Calculated properties

Formula  Case  Theory  Dopant donor level below the CBM [eV]  Acceptor charge transition level referenced to the VBM [eV]  Ionization energy of the deepest defect level, measured from the nearer band edge [eV]
cubic perovskite SrSiO3  P_Si center  r²SCAN, against HSE06's band edges  1.00  3.72  1.00